Calculated properties

Ba2PdGaAl6 in R-3m by r2SCAN → NN Pd–Al separation 2.47 Å, NN Ga–Al separation 2.73 Å, NN Ba–Al separation 3.61 Å
Na₃Bi₂ScSe₆ (sodium bismuth scandium selenide) in C2/m, no. 12 by r²SCAN+rVV10 → NN Sc–Se separation 2.75 Å, NN Bi–Se separation 2.92 Å, NN Na–Se separation 2.95 Å
SrIrGa₃ intermetallic in I4mm, no. 107 by r2SCAN → NN Ir–Ga separation 2.44 Å, NN Sr–Ga separation 3.28 Å
C₃₆H₂₈Fe₃N₁₀S₂ in P1̄, no. 2 by r²SCAN+rVV10 → NN C–H separation 1.08 Å, NN C–N separation 1.18 Å, NN N–N separation 1.31 Å, NN C–S separation 1.62 Å, NN Fe–N separation 1.92 Å, NN Fe–C separation 2.01 Å
YFe intermetallic in Pnma, no. 62 by r2SCAN → NN Fe–Fe separation 2.37 Å, NN Y–Fe separation 2.97 Å
HMnNiO₃ in Cmc2₁, no. 36 by r²SCAN+U → NN O–H separation 1.00 Å, NN Mn–O separation 1.91 Å, NN Ni–O separation 2.03 Å
TiNb14Al in P4/mmm by r2SCAN → NN Nb–Nb separation 2.82 Å, NN Ti–Nb separation 2.85 Å, NN Nb–Al separation 2.88 Å
Rb₂NaScSb₂ (rubidium sodium scandium antimonide) in Ibam, no. 72 by r²SCAN+rVV10 → NN Sc–Sb separation 2.88 Å, NN Na–Sb separation 3.17 Å, NN Rb–Sb separation 3.74 Å
Cu5Zn4Te3O18 in C2/c by r²SCAN+U → NN Cu–O separation 1.91 Å, NN Te–O separation 1.91 Å, NN Zn–O separation 1.91 Å
As₂BaO₈V in C2/m, no. 12 by r²SCAN+U → NN As–O separation 1.66 Å, NN V–O separation 1.86 Å, NN Ba–O separation 2.75 Å
EuPdF₆ (europium palladium fluoride) in R3̄, no. 148 by r2SCAN → NN Pd–F separation 2.00 Å, NN Eu–F separation 2.27 Å
VPd₆Ag intermetallic in P4/mmm, no. 123 by r2SCAN → NN Pd–Pd separation 2.70 Å, NN V–Pd separation 2.70 Å, NN Pd–Ag separation 2.76 Å
LaMgBi₂ intermetallic in P4/mmm, no. 123 by r²SCAN+rVV10 → NN La–Bi separation 3.38 Å, NN Mg–Bi separation 3.38 Å
ordered Na₁.₅Li₀.₅BeF₄ in P2₁/c, no. 14 by r2SCAN → NN Be–F separation 1.53 Å, NN Li–F separation 1.85 Å, NN Na–F separation 2.24 Å
V4CH3 in R-3m by r2SCAN → NN V–H separation 1.98 Å, NN V–C separation 2.00 Å
EuMnI₄ (europium manganese iodide) in P2/m, no. 10 by r²SCAN+U+rVV10 → NN Mn–I separation 2.96 Å, NN Eu–I separation 3.20 Å